First-principles data

Q: What does GFN1-xTB (tight binding) give for Pb5Sn2Se7 (Immm) (Immm order with 29% unlike pairs)?
A: The configurational energy relative to the ordered Immm structure containing 43% unlike pairs is 6.093 meV atom⁻¹.